According to r2SCAN, tetragonal BaTiO₃ (space group No. 99) has a cubic lattice parameter a (r2SCAN) of 3.994 angstrom, a r²SCAN frequency of the softest polar mode of -225 cm⁻¹, negative if imaginary, a largest ferroelectric well depth ΔE in r2SCAN of 41.7 meV per formula unit, a r2SCAN spontaneous polarization P_s at the energy minimum of 46.4 μC/cm2 and a mode effective charge of the polar phonon from r²SCAN of 9.93 e.